{"formula": "Sn₂CuAgNi₄", "sg": "No. 123", "xc": "DFT (LDA)", "D(E) averaged from about 0.4 eV below to about 0.4 eV above EF [states/eV per atom]": 0.582}
{"formula": "Ni₃Pt₂CoFe₂", "sg": "No. 12", "xc": "DFT-PBE", "D(E) averaged from about 0.4 eV below to about 0.4 eV above EF [states/eV per atom]": 0.877, "near-EF spin polarization [%]": -55.29, "largest local spin magnetic moment μ_spin [μ_B]": 2.954}